DFT results

| compound | symmetry | system | theory | remark | result |
|---|---|---|---|---|---|
| zinc niobium sulfide ZnNb₃S₆ | No. 182 | - | DFT (r2SCAN) | - | net moment 0.00 μB per atom |
| ordered Mg₀.₇₅Cd₀.₂₅Te (113) | No. 115 | - | r2SCAN+rVV10 | - | surface energy 0.53 J/m² |
| Rb₂P₂S₆ | No. 71 | - | r2SCAN+rVV10 | - | density 2.64 g/cm³; energy above competing phases -60 meV/atom; cohesive energy 3.53 eV/atom |
| Ag10Si4O13 | P-1 | - | r2SCAN+D4 | - | energy of formation -1.44 eV per atom |
| Ti5As3 | Pnma | - | G0W0 from r2SCAN | - | lifetime of electrons at 2 eV by G0W0 3.6 fs; inelastic mean free path of electrons at 2 eV by G0W0 0.3 nm; inelastic mean free path of electrons at 5 eV by G0W0 0.3 nm; lifetime of holes at 2 eV by G0W0 3.7 fs; inelastic mean free path of holes at 2 eV by G0W0 0.5 nm |
| Ge₃Sb₄O₁₂ | No. 220 | - | r2SCAN, from the elastic constants | - | longitudinal sound speed of a polycrystal 4.13 km/s; shear sound speed of a polycrystal 2.72 km/s; Debye temperature from the elastic constants 355 K |
| TaNb2VTe8 | R3m | - | DFT (r2SCAN) | - | density 6.95 g/cm³; energy above competing phases 38 meV/atom; cohesive energy 4.11 eV/atom; states at Fermi level 0.28 per eV per atom |
| CaFeTeO₆ | No. 5 | - | Boltzmann equation in r2SCAN | without scattering by spins | ratio of the lattice thermal conductivity in r2SCAN at 300 K in the best direction to that in the worst 2.03; lattice thermal conductivity in r2SCAN at 300 K in the worst direction 4.58 W/(m K); mean lattice thermal conductivity at 300 K by the Boltzmann equation in r2SCAN 7.65 W/(m K) |
| Sm3Hg8 | R-3m | - | r2SCAN+rVV10, for the best-conducting or the mean polarisation | - | energy of the lowest plasmon for the best-conducting or the mean polarisation 12.10 eV |
| CaAs | P-62m | - | rev-vdW-DF2 | - | density 3.68 g/cm³; energy above competing phases -29 meV/atom; states at Fermi level 0.09 per eV per atom |
| K₂CdGeS₄ | No. 5 | - | DFT (r2SCAN) | - | net moment 0.00 μB per atom |
| chalcopyrite BeSnP₂ | - | temperature: 300 | DFT (PBEsol) | - | lattice thermal conductivity in its best direction at 300 K by the Boltzmann equation in PBEsol 32.03 W/(m K); mean lattice thermal conductivity with one isotope of each element at 300 K by the Boltzmann equation in PBEsol 35.53 W/(m K); share of the heat-carrying phonons' scattering that is by four-phonon collisions at 300 K by the Boltzmann equation in PBEsol 7.2 %; free path beyond which half of the heat is carried at 300 K by the Boltzmann equation in PBEsol 425.6 nm; lattice thermal conductivity along a at 300 K by the Boltzmann equation in PBEsol 32.03 W/(m K); lattice thermal conductivity along b at 300 K by the Boltzmann equation in PBEsol 32.03 W/(m K) |
| ZnInGaO4 | R3m | - | r2SCAN+rVV10 | - | bulk modulus 185 GPa |
| GaCrTeO6 | P42nm | temperature: 300, mass of: Te, mass: 179.0 | Boltzmann equation in r2SCAN+U, with Te's mass set to 179 | without scattering by spins | mean lattice thermal conductivity at 300 K by the Boltzmann equation in r2SCAN+U, with one element's mass changed 24.60 W/(m K); lattice thermal conductivity in its best direction at 300 K by the Boltzmann equation in r2SCAN+U, with one element's mass changed 26.52 W/(m K); lattice thermal conductivity in its worst direction at 300 K by the Boltzmann equation in r2SCAN+U, with one element's mass changed 23.64 W/(m K); ratio of the best direction's lattice thermal conductivity to the worst's at 300 K by the Boltzmann equation in r2SCAN+U, with one element's mass changed 1.12; mean lattice thermal conductivity with one isotope of each element at 300 K by the Boltzmann equation in r2SCAN+U, with one element's mass changed 25.48 W/(m K); lattice thermal conductivity along a at 300 K by the Boltzmann equation in r2SCAN+U, with one element's mass changed 23.64 W/(m K) |
| Sr₄GaSn₃ intermetallic | No. 25 | - | r2SCAN+rVV10 | - | theoretical band gap 0.00 eV |
| 1:2 ordered perovskite Ba₃CaNb₂O₉ | - | gap: HSE06, wavelength: 589, thickness: 500 | an independent-particle absorption spectrum (r2SCAN, shifted to HSE06's gap) | - | theoretical height of the onset of absorption above the band gap 0.31 eV; refractive index at 589 nm 2.12; birefringence at 589 nm 0.030 |